DFT results

## orthorhombic SnSi<sub>9</sub> in Imm2
PET-OMAD-S (machine-learned potential) results
elastic Debye temperature: 460.9 K